Computed values

- BaPtZn3 [Cmc21], (010) surface, 12.0 Å film: r2SCAN+SOC work function 2.9 eV
- Cr₂InCl₆ [P3̄1m], (101̄1) slab, thickness t = 12.7 Å: HISS total magnetic moment per atom 0.8 μB/atom
- In₂AlAs₃ [Cmc2₁], (110) slab, thickness t = 4.1 Å: hybrid DFT (HSE06) calculated direct band gap 2.766 eV
- Ni₂ZnAl₂ [P3̄m1]: DFT (r2SCAN) lattice constant a 4.000 Å, lattice parameter c 4.876 Å
- Mo₆SnSe₈ [R3̄]: DFT (r2SCAN) electronic density of states near the Fermi level (within about 0.4 eV) 0.431 states/eV per atom
- La₅In₂As [I4/mcm]: DFT (r2SCAN) electronic density of states near the Fermi level (within about 0.4 eV) 0.890 states/eV per atom
- Ti₂AlSn [P4/mmm], neutral Xeᵢ, supercell of 32 atoms: MS-PBEl electronic density of states near the Fermi level (within about 0.4 eV) 0.702 states/eV per atom
- Y₃ScAg₂ [P4/mmm], (101) slab, thickness t = 13.6 Å: hybrid DFT (HSE06) (remark: doubtful: it includes the strain energy of another functional's geometry) surface formation energy 1.1 J m-2